Relaxed structures from a DFT study of the reaction N-H* + Cu(hfac)(vtms) → N-Cu(vtms)* + Hhfac (first ligand exchange; vtms = vinyltrimethylsilane) on β-Si3N4(0001) with 6.0 NH2 and 6.0 NH per nm²

They can include metastable forms, forms that only their symmetry keeps from distorting, and reference structures, such as a clean host or a free molecule. Many lattices were held, and may come from another functional. Learned potentials proposed many of the starting structures, and made any amorphous part.

A slab (10 C, 1 Cu, 6 F, 58 H, 69 N, 2 O and 46 Si atoms), relaxed in r2SCAN+rVV10 with the first 60 atoms held:
192
Lattice="13.1581 0 0 -6.5791 11.3953 0 0 0 27.5" pbc="T T F"
H 10.907 0.976 6
H 6.859 1.361 6
H 1.971 1.461 6
H 4.328 4.775 6
H 0.28 5.159 6
H 8.55 5.26 6
H -2.251 8.573 6
H 6.859 8.958 6
H 1.971 9.058 6
H 4.546 1.866 6.36
H -0.657 2.727 6.36
H 9.269 3.005 6.359
H -2.033 5.664 6.36
H 5.922 6.525 6.36
H 2.689 6.803 6.359
H 4.546 9.463 6.36
H -0.657 10.323 6.36
H -3.89 10.602 6.359
N 8.772 0 7.197
Si 10.487 0.212 7.197
Si 7.731 1.379 7.197
Si 1.52 2.207 7.197
N -0.203 2.392 7.197
N 4.609 2.426 7.197
N 8.752 2.779 7.197
N 2.193 3.798 7.197
Si 3.908 4.011 7.197
Si 1.152 5.177 7.197
Si 8.099 6.006 7.197
N -1.97 6.225 7.197
N 6.376 6.191 7.197
N 2.173 6.577 7.197
N -4.386 7.597 7.197
Si -2.672 7.809 7.197
Si 7.731 8.975 7.197
Si 1.52 9.804 7.197
N -0.203 9.989 7.197
N 4.609 10.023 7.197
N -4.406 10.375 7.197
N 4.386 0 8.649
N 10.985 1.02 8.649
N 1.97 1.372 8.649
N 6.783 1.406 8.649
Si 5.059 1.591 8.649
Si -1.152 2.42 8.649
Si 9.251 3.586 8.649
N -2.193 3.799 8.649
N 4.406 4.818 8.649
N 0.203 5.205 8.649
N 8.549 5.171 8.649
Si -1.52 5.389 8.649
Si 5.427 6.218 8.649
Si 2.672 7.384 8.649
N 4.386 7.597 8.649
N -2.173 8.617 8.649
N 1.97 8.969 8.649
N 6.782 9.003 8.649
Si 5.059 9.188 8.649
Si -1.152 10.017 8.649
Si -3.908 11.183 8.649
N 8.772 0.001 10.126
Si 10.492 0.201 10.1
Si 7.738 1.39 10.101
Si 1.505 2.206 10.102
N -0.218 2.39 10.093
N 4.617 2.413 10.097
N 8.759 2.792 10.093
N 2.192 3.796 10.127
Si 3.911 3.999 10.103
Si 1.158 5.187 10.101
Si 8.091 6.007 10.101
N -1.96 6.211 10.093
N 6.362 6.194 10.101
N 2.179 6.589 10.094
N -4.385 7.599 10.122
Si -2.664 7.795 10.099
Si 7.739 8.987 10.096
Si 1.504 9.807 10.099
N -0.221 9.991 10.095
N 4.618 10.011 10.092
N -4.401 10.392 10.099
N 8.554 5.184 11.547
Si 5.071 9.18 11.548
N 10.994 1 11.553
N 1.949 1.378 11.56
N 6.794 1.416 11.554
Si 5.077 1.585 11.558
Si -1.163 2.407 11.554
Si 9.247 3.604 11.553
N 10.966 3.794 11.642
N 4.397 4.804 11.561
N 0.216 5.216 11.553
Si -1.504 5.381 11.553
Si 5.412 6.204 11.557
Si 2.661 7.403 11.552
N 4.381 7.596 11.645
N -2.17 8.598 11.551
N 1.951 8.977 11.55
N 6.794 9.01 11.552
Si -1.166 10.003 11.557
Si -3.917 11.201 11.564
N 4.381 -0.001 11.657
N -0.161 2.421 12.937
N 4.574 2.455 12.942
N 8.748 2.728 12.933
N -2.01 6.241 12.935
N 6.428 6.193 12.931
N 2.165 6.526 12.933
N -0.161 10.01 12.937
N 4.548 10.042 12.934
Si 10.472 0.232 13.015
Si 7.722 1.364 13.02
Si 1.532 2.214 13.022
Si 3.891 4.016 13.022
Si 1.136 5.164 13.021
Si 8.122 5.989 13.025
Si -2.673 7.81 13.011
Si 7.752 8.941 12.996
Si 1.532 9.808 13.015
N -4.417 10.326 12.955
N 8.772 0 13.171
N 2.188 3.805 13.175
N 8.776 7.583 13.156
H 4.165 1.822 13.631
H 9.496 2.697 13.627
H -0.502 3.101 13.619
H -2.433 5.614 13.622
H 4.067 9.415 13.586
H -3.644 10.259 13.622
H -0.499 10.684 13.625
H 2.862 6.596 13.669
H 5.878 6.134 13.783
H 6.024 9.748 14.225
N 10.919 1.124 14.42
N 6.731 1.271 14.427
N 2.094 1.394 14.428
N 0.142 5.09 14.428
N 8.679 5.182 14.433
H 6.142 8.159 14.396
N -2.247 8.715 14.409
N 2.107 8.979 14.409
N 6.712 9.009 14.425
N 4.394 4.856 14.464
H 1.801 0.442 14.599
H 11.897 1.346 14.551
H 6.06 2.005 14.602
H 8.388 4.227 14.587
H -0.532 5.83 14.568
H 1.736 8.066 14.624
H -1.268 8.919 14.561
H 5.282 4.573 14.862
H 3.703 4.868 15.204
H 2.213 9.534 15.248
H 10.491 0.808 15.281
H 7.219 1.011 15.274
H 2.107 1.944 15.275
H 0.631 4.873 15.287
H 8.596 5.738 15.278
H -2.698 8.41 15.261
H -2.576 10.974 15.57
Cu 6.898 9.059 16.406
F 2.326 6.651 16.488
O 4.867 8.412 16.528
O 7.314 6.917 16.647
C -2.396 11.211 16.62
F 6.861 3.84 16.736
H 4.009 0.888 16.759
H -1.334 11.028 16.818
H -3.524 7.837 17.012
H 0.957 0.018 17.106
C 4.477 7.414 17.169
C 6.565 6.139 17.273
C 2.963 7.359 17.462
F 2.411 8.576 17.491
C -5.276 10.457 17.508
C 5.216 6.309 17.607
C 7.185 4.78 17.665
F 8.517 4.84 17.72
H -1.949 8.228 17.74
C -3.03 8.393 17.814
Si -3.436 10.224 17.815
H 4.72 5.54 18.184
C 6.96 9.722 18.252
H 5.951 10.086 18.445
F 2.675 6.752 18.626
F 6.742 4.322 18.849
H -3.361 7.932 18.751
H 7.291 8.91 18.9
C -3.091 10.893 19.534
H 3.257 0.565 19.604
H -2.034 10.767 19.792
H -3.685 10.373 20.291

A slab (10 C, 1 Cu, 6 F, 58 H, 69 N, 2 O and 46 Si atoms), relaxed in r2SCAN+rVV10 with the first 60 atoms held:
192
Lattice="13.1581 0 0 -6.5791 11.3953 0 0 0 27.5" pbc="T T F"
H 10.907 0.976 6
H 6.859 1.361 6
H 1.971 1.461 6
H 4.328 4.775 6
H 0.28 5.159 6
H 8.55 5.26 6
H -2.251 8.573 6
H 6.859 8.958 6
H 1.971 9.058 6
H 4.546 1.866 6.36
H -0.657 2.727 6.36
H 9.269 3.005 6.359
H -2.033 5.664 6.36
H 5.922 6.525 6.36
H 2.689 6.803 6.359
H 4.546 9.463 6.36
H -0.657 10.323 6.36
H -3.89 10.602 6.359
N 8.772 0 7.197
Si 10.487 0.212 7.197
Si 7.731 1.379 7.197
Si 1.52 2.207 7.197
N -0.203 2.392 7.197
N 4.609 2.426 7.197
N 8.752 2.779 7.197
N 2.193 3.798 7.197
Si 3.908 4.011 7.197
Si 1.152 5.177 7.197
Si 8.099 6.006 7.197
N -1.97 6.225 7.197
N 6.376 6.191 7.197
N 2.173 6.577 7.197
N -4.386 7.597 7.197
Si -2.672 7.809 7.197
Si 7.731 8.975 7.197
Si 1.52 9.804 7.197
N -0.203 9.989 7.197
N 4.609 10.023 7.197
N -4.406 10.375 7.197
N 4.386 0 8.649
N 10.985 1.02 8.649
N 1.97 1.372 8.649
N 6.783 1.406 8.649
Si 5.059 1.591 8.649
Si -1.152 2.42 8.649
Si 9.251 3.586 8.649
N -2.193 3.799 8.649
N 4.406 4.818 8.649
N 0.203 5.205 8.649
N 8.549 5.171 8.649
Si -1.52 5.389 8.649
Si 5.427 6.218 8.649
Si 2.672 7.384 8.649
N 4.386 7.597 8.649
N -2.173 8.617 8.649
N 1.97 8.969 8.649
N 6.782 9.003 8.649
Si 5.059 9.188 8.649
Si -1.152 10.017 8.649
Si -3.908 11.183 8.649
Si 10.489 0.2 10.094
Si 7.735 1.385 10.103
Si 1.507 2.209 10.101
N -0.22 2.39 10.094
N 4.62 2.412 10.095
N 8.762 2.789 10.099
N 2.195 3.799 10.126
Si 3.916 3.997 10.102
Si 1.164 5.191 10.099
Si 8.084 6.008 10.101
N -1.962 6.212 10.094
N 6.359 6.189 10.096
N 2.183 6.595 10.096
N 8.77 7.596 10.124
Si -2.668 7.796 10.099
Si 7.739 8.987 10.099
Si 1.506 9.803 10.105
N -0.219 9.987 10.091
N 4.62 10.012 10.099
N -4.401 10.389 10.093
N 2.193 11.394 10.123
N 10.98 1.007 11.549
Si -1.174 10.005 11.542
N 4.379 0.001 11.641
N 1.946 1.375 11.555
N 6.796 1.4 11.556
Si 5.079 1.583 11.557
Si -1.163 2.411 11.553
Si 9.249 3.606 11.552
N -2.189 3.803 11.649
N 4.414 4.797 11.556
N 0.222 5.218 11.551
N 8.542 5.184 11.559
Si -1.495 5.388 11.552
Si 5.412 6.205 11.557
Si 2.665 7.41 11.559
N -2.178 8.599 11.55
N 1.952 8.983 11.563
N 6.8 9.012 11.554
Si 5.082 9.184 11.558
Si -3.916 11.2 11.553
N 4.387 7.602 11.654
N -0.162 2.424 12.94
N 4.562 2.445 12.941
N 8.735 2.727 12.922
N 6.42 6.215 12.937
N -2.004 6.257 12.934
N 2.181 6.523 12.933
N -0.172 10.002 12.913
N 4.584 10.064 12.948
N -4.405 10.322 12.934
Si 10.45 0.214 12.992
Si 7.716 1.36 13.037
Si 1.537 2.207 13.021
Si 3.9 4.022 13.022
Si 1.155 5.163 13.012
Si 8.111 6.015 13.016
Si -2.672 7.827 13.021
Si 7.732 8.957 13.014
Si 1.514 9.797 13.046
N 2.194 3.794 13.172
N -4.375 7.595 13.178
N 2.184 11.389 13.167
H 4.102 1.816 13.604
H -0.473 3.136 13.606
H 2.933 6.48 13.623
H 6.076 6.883 13.629
H -3.662 10.308 13.632
H -2.34 5.618 13.651
H 4.293 9.43 13.688
H -0.604 10.502 13.68
H 9.044 3.16 13.783
H 12.033 1.102 14.432
N 2.097 1.375 14.425
N 4.323 4.93 14.42
N 0.156 5.092 14.412
N -2.226 8.708 14.438
N 6.738 8.881 14.419
N 11.015 1.013 14.467
N 6.839 1.429 14.505
H 10.681 1.975 14.487
N 8.597 5.164 14.461
H 1.675 7.996 14.533
N 1.839 8.994 14.512
H 1.776 0.427 14.569
H 5.972 1.945 14.554
H 5.288 5.165 14.597
H -0.474 5.859 14.599
H 6.131 9.666 14.613
H -1.245 8.795 14.668
H 7.956 4.443 14.777
H 6.875 0.65 15.144
H 2.602 9.243 15.127
H 8.773 5.794 15.235
H 2.025 1.903 15.286
H 3.833 4.695 15.272
H 0.615 4.781 15.258
H -2.778 8.515 15.263
H 7.229 8.603 15.259
H 10.835 3.988 15.7
Cu 10.468 0.245 16.23
O 4.241 9.68 16.199
H -1.009 2.993 16.364
H 8.472 1.736 16.455
F 3.578 7.203 16.486
C -1.802 3.702 16.621
O 12.722 0.346 16.8
F 5.68 6.747 16.778
F -4.176 10.533 16.851
H -1.326 4.609 17.012
C 5.019 9.043 16.956
C 9.26 1.519 17.184
C 4.669 7.558 17.168
C 6.687 10.787 17.374
H 8.312 4.554 17.498
C 6.174 9.491 17.589
H 1.879 10.927 17.551
C 9.237 0.259 17.78
C -5.007 11.008 17.815
Si 10.194 2.977 17.892
F 1.854 0.907 17.98
H 6.748 8.788 18.179
C 8.924 4.274 18.363
F 4.442 7.298 18.47
H 9.815 0.054 18.681
H 9.405 5.182 18.74
F -4.694 10.366 18.954
H 11.897 1.655 19.111
H 8.245 3.907 19.137
C 11.172 2.428 19.384
H -1.425 3.268 19.805
H 10.529 2.031 20.175

A slab (10 C, 1 Cu, 6 F, 58 H, 69 N, 2 O and 46 Si atoms), relaxed in r2SCAN+rVV10 with the first 60 atoms held:
192
Lattice="13.1581 0 0 -6.5791 11.3953 0 0 0 27.5" pbc="T T F"
H 10.907 0.976 6
H 6.859 1.361 6
H 1.971 1.461 6
H 4.328 4.775 6
H 0.28 5.159 6
H 8.55 5.26 6
H -2.251 8.573 6
H 6.859 8.958 6
H 1.971 9.058 6
H 4.546 1.866 6.36
H -0.657 2.727 6.36
H 9.269 3.005 6.359
H -2.033 5.664 6.36
H 5.922 6.525 6.36
H 2.689 6.803 6.359
H 4.546 9.463 6.36
H -0.657 10.323 6.36
H -3.89 10.602 6.359
N 8.772 0 7.197
Si 10.487 0.212 7.197
Si 7.731 1.379 7.197
Si 1.52 2.207 7.197
N -0.203 2.392 7.197
N 4.609 2.426 7.197
N 8.752 2.779 7.197
N 2.193 3.798 7.197
Si 3.908 4.011 7.197
Si 1.152 5.177 7.197
Si 8.099 6.006 7.197
N -1.97 6.225 7.197
N 6.376 6.191 7.197
N 2.173 6.577 7.197
N -4.386 7.597 7.197
Si -2.672 7.809 7.197
Si 7.731 8.975 7.197
Si 1.52 9.804 7.197
N -0.203 9.989 7.197
N 4.609 10.023 7.197
N -4.406 10.375 7.197
N 4.386 0 8.649
N 10.985 1.02 8.649
N 1.97 1.372 8.649
N 6.783 1.406 8.649
Si 5.059 1.591 8.649
Si -1.152 2.42 8.649
Si 9.251 3.586 8.649
N -2.193 3.799 8.649
N 4.406 4.818 8.649
N 0.203 5.205 8.649
N 8.549 5.171 8.649
Si -1.52 5.389 8.649
Si 5.427 6.218 8.649
Si 2.672 7.384 8.649
N 4.386 7.597 8.649
N -2.173 8.617 8.649
N 1.97 8.969 8.649
N 6.782 9.003 8.649
Si 5.059 9.188 8.649
Si -1.152 10.017 8.649
Si -3.908 11.183 8.649
Si 10.489 0.2 10.094
Si 7.735 1.385 10.103
Si 1.507 2.209 10.101
N -0.22 2.39 10.094
N 4.62 2.412 10.095
N 8.762 2.789 10.099
N 2.195 3.799 10.126
Si 3.916 3.997 10.102
Si 1.164 5.191 10.099
Si 8.084 6.008 10.101
N -1.962 6.212 10.094
N 6.359 6.19 10.096
N 2.183 6.595 10.096
N 8.77 7.596 10.124
Si -2.668 7.796 10.099
Si 7.739 8.987 10.099
Si 1.506 9.803 10.105
N -0.219 9.987 10.091
N 4.62 10.012 10.099
N -4.401 10.389 10.092
N 2.193 11.394 10.122
N 10.979 1.008 11.549
Si -1.174 10.005 11.542
N 4.379 0 11.641
N 1.946 1.375 11.555
N 6.796 1.4 11.556
Si 5.079 1.583 11.557
Si -1.163 2.411 11.553
Si 9.249 3.606 11.552
N -2.189 3.803 11.649
N 4.414 4.798 11.556
N 0.222 5.218 11.551
N 8.542 5.184 11.559
Si -1.495 5.388 11.552
Si 5.412 6.206 11.557
Si 2.665 7.41 11.559
N -2.178 8.599 11.55
N 1.952 8.983 11.563
N 6.8 9.012 11.554
Si 5.082 9.185 11.559
Si -3.916 11.2 11.552
N 4.387 7.602 11.655
N -0.161 2.424 12.94
N 4.562 2.445 12.941
N 8.734 2.727 12.922
N 6.42 6.214 12.938
N -2.004 6.256 12.934
N 2.18 6.523 12.934
N -0.172 10.001 12.914
N 4.586 10.066 12.948
N -4.405 10.322 12.934
Si 10.45 0.215 12.991
Si 7.715 1.36 13.037
Si 1.537 2.206 13.021
Si 3.9 4.022 13.022
Si 1.155 5.162 13.012
Si 8.111 6.015 13.016
Si -2.673 7.827 13.02
Si 7.732 8.957 13.015
Si 1.513 9.797 13.046
N 2.194 3.794 13.171
N -4.376 7.594 13.178
N 2.184 11.39 13.166
H 4.104 1.816 13.605
H -0.473 3.134 13.607
H 2.931 6.481 13.625
H 6.075 6.88 13.631
H -3.661 10.306 13.63
H -2.342 5.618 13.651
H 4.304 9.434 13.693
H -0.602 10.508 13.679
H 9.044 3.159 13.783
H 12.031 1.1 14.437
N 2.097 1.375 14.426
N 4.324 4.929 14.42
N 0.156 5.091 14.412
N -2.229 8.708 14.438
N 6.741 8.884 14.422
N 11.013 1.018 14.466
N 6.838 1.426 14.504
H 10.686 1.983 14.48
N 8.6 5.164 14.46
H 1.669 8 14.538
N 1.837 8.997 14.515
H 1.778 0.427 14.571
H 5.972 1.941 14.56
H 5.289 5.162 14.596
H -0.475 5.858 14.598
H 6.141 9.673 14.622
H -1.248 8.801 14.666
H 7.959 4.444 14.778
H 2.608 9.242 15.122
H 6.888 0.654 15.151
H 8.776 5.794 15.235
H 2.023 1.905 15.286
H 3.836 4.688 15.272
H 0.616 4.783 15.259
H -2.776 8.503 15.263
H 7.229 8.596 15.26
H -2.291 4.003 15.729
Cu 10.456 0.257 16.228
O 4.241 9.694 16.19
H -0.993 2.979 16.382
H 8.474 1.771 16.459
F 3.585 7.213 16.474
C -1.774 3.699 16.647
F 5.694 6.772 16.736
O 12.699 0.37 16.814
H -1.282 4.592 17.048
C 5.016 9.059 16.952
F -4.179 10.664 17.004
C 4.68 7.569 17.148
C 9.259 1.538 17.187
C 6.653 10.822 17.418
H 8.362 4.591 17.533
H 1.851 10.953 17.537
C 6.155 9.517 17.609
C 9.218 0.273 17.773
Si 10.213 2.976 17.911
C -5.073 11.081 17.936
F 1.729 0.985 18.149
H 6.721 8.819 18.213
C 8.961 4.284 18.396
F 4.471 7.288 18.449
H 9.792 0.053 18.672
H 9.455 5.177 18.794
H 11.909 1.628 19.111
F -4.794 10.42 19.074
H 8.269 3.917 19.159
C 11.186 2.398 19.396
H -1.41 3.23 19.831
H 10.54 1.99 20.179

A slab (10 C, 1 Cu, 6 F, 58 H, 69 N, 2 O and 46 Si atoms), relaxed in r2SCAN+rVV10 with the first 60 atoms held:
192
Lattice="13.1581 0 0 -6.5791 11.3953 0 0 0 27.5" pbc="T T F"
H 10.907 0.976 6
H 6.859 1.361 6
H 1.971 1.461 6
H 4.328 4.775 6
H 0.28 5.159 6
H 8.55 5.26 6
H -2.251 8.573 6
H 6.859 8.958 6
H 1.971 9.058 6
H 4.546 1.866 6.36
H -0.657 2.727 6.36
H 9.269 3.005 6.359
H -2.033 5.664 6.36
H 5.922 6.525 6.36
H 2.689 6.803 6.359
H 4.546 9.463 6.36
H -0.657 10.323 6.36
H -3.89 10.602 6.359
N 8.772 0 7.197
Si 10.487 0.212 7.197
Si 7.731 1.379 7.197
Si 1.52 2.207 7.197
N -0.203 2.392 7.197
N 4.609 2.426 7.197
N 8.752 2.779 7.197
N 2.193 3.798 7.197
Si 3.908 4.011 7.197
Si 1.152 5.177 7.197
Si 8.099 6.006 7.197
N -1.97 6.225 7.197
N 6.376 6.191 7.197
N 2.173 6.577 7.197
N -4.386 7.597 7.197
Si -2.672 7.809 7.197
Si 7.731 8.975 7.197
Si 1.52 9.804 7.197
N -0.203 9.989 7.197
N 4.609 10.023 7.197
N -4.406 10.375 7.197
N 4.386 0 8.649
N 10.985 1.02 8.649
N 1.97 1.372 8.649
N 6.783 1.406 8.649
Si 5.059 1.591 8.649
Si -1.152 2.42 8.649
Si 9.251 3.586 8.649
N -2.193 3.799 8.649
N 4.406 4.818 8.649
N 0.203 5.205 8.649
N 8.549 5.171 8.649
Si -1.52 5.389 8.649
Si 5.427 6.218 8.649
Si 2.672 7.384 8.649
N 4.386 7.597 8.649
N -2.173 8.617 8.649
N 1.97 8.969 8.649
N 6.782 9.003 8.649
Si 5.059 9.188 8.649
Si -1.152 10.017 8.649
Si -3.908 11.183 8.649
Si 10.493 0.2 10.102
Si 7.738 1.39 10.102
Si 1.505 2.208 10.101
N -0.22 2.391 10.095
N 4.619 2.415 10.093
N 8.761 2.791 10.094
N 2.193 3.799 10.13
Si 3.914 3.999 10.101
Si 1.159 5.189 10.1
Si 8.085 6.006 10.101
N -1.962 6.211 10.094
N 6.36 6.19 10.095
N 2.182 6.59 10.094
N -4.386 7.597 10.131
Si -2.664 7.797 10.101
Si 7.739 8.988 10.1
Si 1.506 9.803 10.102
N -0.218 9.988 10.093
N 4.616 10.008 10.095
N -4.398 10.389 10.092
N 2.193 11.394 10.133
N 4.388 0.004 11.64
N 10.99 0.999 11.558
N 1.951 1.376 11.553
N 6.796 1.423 11.557
Si 5.076 1.59 11.555
Si -1.163 2.406 11.557
Si 9.248 3.6 11.556
N -2.192 3.798 11.649
N 4.412 4.8 11.557
N 0.216 5.219 11.553
N 8.531 5.173 11.554
Si -1.504 5.386 11.555
Si 5.418 6.203 11.557
Si 2.668 7.397 11.556
N -2.166 8.6 11.553
N 1.951 8.97 11.558
N 6.795 9.019 11.553
Si 5.075 9.182 11.555
Si -1.165 10.008 11.552
Si -3.909 11.202 11.55
N 4.388 7.594 11.652
N -0.158 2.414 12.939
N 4.559 2.451 12.938
N 8.758 2.72 12.936
N 6.428 6.221 12.939
N -2.015 6.254 12.936
N 2.179 6.516 12.937
N -0.163 10.027 12.934
N 4.549 10.043 12.936
N -4.391 10.32 12.928
Si 10.471 0.225 13.021
Si 7.721 1.364 13.022
Si 1.537 2.203 13.02
Si 3.892 4.022 13.019
Si 1.142 5.157 13.016
Si 8.124 6.008 13.018
Si -2.677 7.828 13.018
Si 7.734 8.965 13.009
Si 1.529 9.807 13.017
N 2.189 3.795 13.182
N -4.383 7.598 13.184
N 2.189 11.394 13.187
H 4.133 1.815 13.614
H 9.52 2.669 13.614
H -0.497 3.094 13.621
H -2.438 5.62 13.615
H 2.945 6.449 13.61
H 6.105 6.928 13.601
H 4.124 9.409 13.614
H -3.63 10.269 13.608
H -0.501 10.711 13.613
N 10.917 1.123 14.428
N 6.719 1.298 14.426
N 2.109 1.365 14.413
N 4.341 4.93 14.42
N 0.131 5.09 14.411
N 8.694 5.165 14.412
N -2.248 8.738 14.419
N 6.726 8.922 14.407
N 2.055 8.95 14.433
H 1.81 0.409 14.545
H 8.405 4.205 14.543
H 5.33 5.125 14.513
H 1.738 7.986 14.469
H 6.048 9.669 14.5
H 11.896 1.333 14.566
H 6.039 2.035 14.558
H -0.552 5.822 14.551
H -1.272 8.956 14.565
H 10.472 0.82 15.284
H 7.201 1.079 15.288
H 2.093 1.886 15.278
H 3.951 4.594 15.293
H 0.591 4.834 15.274
H 8.707 5.683 15.279
H -2.688 8.43 15.276
H 7.218 8.768 15.277
H 1.792 9.425 15.291
H 5.159 7.26 15.64
H 4.007 9.312 16.191
H 6.651 4.656 16.388
H 8.296 7.342 16.544
C 5.087 7.505 16.704
F -1.839 6.673 16.999
C 4.387 8.679 16.992
Cu 3.211 7.109 17.13
F -1.012 8.651 17.333
F 0.681 2.637 17.388
F 2.849 2.63 17.43
C 6.348 4.813 17.428
O 2.909 5.214 17.362
O 1.369 7.632 17.39
H 5.373 4.338 17.57
C 0.458 6.8 17.62
C 7.978 7.402 17.591
C 1.781 4.741 17.664
C -0.961 7.385 17.737
C 0.57 5.417 17.798
Si 6.284 6.631 17.848
C 1.764 3.227 17.931
H 7.983 8.459 17.877
H -0.326 4.847 18.01
H 4.44 9.138 17.98
H 7.075 4.297 18.065
H 8.738 6.892 18.192
F -1.39 7.337 19.014
F 1.734 2.985 19.255
C 5.749 6.884 19.622
H 4.776 6.422 19.814
H 5.675 7.945 19.879
H 6.47 6.432 20.31

A slab (10 C, 1 Cu, 6 F, 58 H, 69 N, 2 O and 46 Si atoms), relaxed in r2SCAN+rVV10 with the first 60 atoms held:
192
Lattice="13.1581 0 0 -6.5791 11.3953 0 0 0 27.5" pbc="T T F"
H 10.907 0.976 6
H 6.859 1.361 6
H 1.971 1.461 6
H 4.328 4.775 6
H 0.28 5.159 6
H 8.55 5.26 6
H -2.251 8.573 6
H 6.859 8.958 6
H 1.971 9.058 6
H 4.546 1.866 6.36
H -0.657 2.727 6.36
H 9.268 3.005 6.359
H -2.033 5.664 6.36
H 5.922 6.525 6.36
H 2.69 6.803 6.359
H 4.546 9.463 6.36
H -0.657 10.323 6.36
H -3.89 10.602 6.359
N 8.772 0 7.197
Si 10.487 0.212 7.197
Si 7.731 1.378 7.197
Si 1.52 2.207 7.197
N -0.203 2.392 7.197
N 4.609 2.426 7.197
N 8.752 2.779 7.197
N 2.193 3.798 7.197
Si 3.908 4.011 7.197
Si 1.152 5.177 7.197
Si 8.099 6.006 7.197
N -1.97 6.225 7.197
N 6.376 6.19 7.197
N 2.173 6.577 7.197
N -4.386 7.597 7.197
Si -2.672 7.809 7.197
Si 7.731 8.975 7.197
Si 1.52 9.804 7.197
N -0.203 9.989 7.197
N 4.609 10.023 7.197
N -4.406 10.375 7.197
N 4.386 0 8.649
N 10.985 1.02 8.649
N 1.97 1.372 8.649
N 6.782 1.406 8.649
Si 5.059 1.591 8.649
Si -1.152 2.42 8.649
Si 9.251 3.586 8.649
N -2.193 3.798 8.649
N 4.406 4.818 8.649
N 0.203 5.205 8.649
N 8.549 5.171 8.649
Si -1.52 5.39 8.649
Si 5.427 6.218 8.649
Si 2.672 7.384 8.649
N 4.386 7.597 8.649
N -2.173 8.617 8.649
N 1.97 8.969 8.649
N 6.782 9.003 8.649
Si 5.059 9.188 8.649
Si -1.152 10.017 8.649
Si -3.908 11.183 8.649
Si 10.492 0.201 10.099
Si 7.735 1.385 10.1
Si 1.506 2.207 10.102
N -0.22 2.39 10.095
N 4.618 2.412 10.095
N 8.76 2.788 10.1
N 2.193 3.798 10.127
Si 3.914 3.998 10.102
Si 1.161 5.189 10.1
Si 8.086 6.011 10.099
N -1.963 6.213 10.092
N 6.36 6.19 10.095
N 2.183 6.591 10.095
N -4.386 7.6 10.123
Si -2.666 7.799 10.1
Si 7.738 8.989 10.101
Si 1.505 9.804 10.101
N -0.219 9.989 10.093
N 4.62 10.013 10.098
N -4.399 10.39 10.095
N 2.194 11.394 10.127
N 6.792 1.397 11.55
N 10.981 1.01 11.556
N 1.949 1.375 11.556
Si 5.073 1.583 11.557
Si -1.165 2.414 11.554
Si 9.244 3.608 11.553
N -2.195 3.803 11.649
N 4.41 4.803 11.555
N 0.216 5.216 11.551
N 8.542 5.186 11.553
Si -1.502 5.389 11.551
Si 5.416 6.207 11.557
Si 2.671 7.403 11.556
N -2.165 8.598 11.551
N 1.957 8.976 11.553
N 6.797 9.015 11.553
Si 5.08 9.189 11.562
Si -1.163 10.004 11.555
Si -3.916 11.196 11.561
N 4.389 7.602 11.654
N -2.197 11.392 11.652
N -0.16 2.434 12.942
N 4.563 2.454 12.937
N 8.715 2.738 12.929
N 6.422 6.207 12.939
N -2.01 6.255 12.933
N 2.175 6.525 12.934
N -0.155 10.006 12.935
N 4.577 10.065 12.949
N -4.417 10.326 12.945
Si 10.455 0.219 13.005
Si 7.706 1.362 13.022
Si 1.541 2.212 13.018
Si 3.897 4.027 13.019
Si 1.146 5.165 13.014
Si 8.116 6.022 13.009
Si -2.673 7.828 13.018
Si 7.72 8.956 13.021
Si 1.537 9.799 13.019
N 8.762 0.005 13.18
N 2.192 3.801 13.169
N -4.375 7.602 13.16
H 4.131 1.823 13.615
H -0.458 3.167 13.593
H -2.362 5.614 13.641
H 2.935 6.471 13.615
H 6.095 6.901 13.616
H 4.178 9.427 13.64
H -3.663 10.288 13.633
H -0.508 10.666 13.627
H 9.051 3.171 13.781
H 12.007 1.303 14.299
N 6.714 1.294 14.423
N 2.099 1.383 14.422
N 4.319 4.932 14.425
N 0.144 5.085 14.42
N 8.636 5.192 14.445
N -2.233 8.717 14.422
N 6.71 8.824 14.41
N 2.115 8.961 14.409
N 11.032 1.033 14.469
H 1.816 8.005 14.541
H 1.795 0.427 14.552
H 10.549 1.922 14.597
H 6.01 2.001 14.576
H 5.289 5.173 14.576
H -0.497 5.85 14.581
H -1.258 8.91 14.599
H 6.102 9.603 14.619
H 8.015 4.482 14.811
H 8.876 5.82 15.203
H 7.221 8.581 15.249
H 7.15 0.98 15.278
H 2.017 1.91 15.283
H 3.864 4.64 15.281
H 0.645 4.853 15.268
H -2.747 8.525 15.27
H 2.114 9.479 15.277
H 8.039 2.873 16.11
Cu 11.002 0.225 16.319
F -4.193 10.153 16.345
H 1.964 11.055 16.341
O 6.27 10.947 16.56
H 9.631 3.34 16.752
O 11.813 2.253 16.975
C 8.612 3.056 17.025
C 9.188 0.023 17.146
C 0.617 0.069 17.235
H 3.605 9.488 17.329
F 1.302 4.194 17.353
C -0.23 2.362 17.503
H 8.145 3.901 17.543
C -4.806 10.488 17.505
H 6.173 1.018 17.69
C 0.743 1.367 17.721
F -0.776 4.678 17.749
C 3.524 10.515 17.686
C 0.172 3.775 17.988
F -5.264 9.347 18.048
Si 8.584 1.527 18.096
H 1.64 1.633 18.264
F -3.861 10.976 18.321
C 6.804 1.171 18.571
H 3.997 10.709 18.647
H 6.378 2.007 19.136
H 6.726 0.274 19.191
F 0.442 3.789 19.306
H 10.684 1.874 19.382
C 9.625 1.761 19.627
H 9.311 2.665 20.157
H 9.521 0.921 20.319
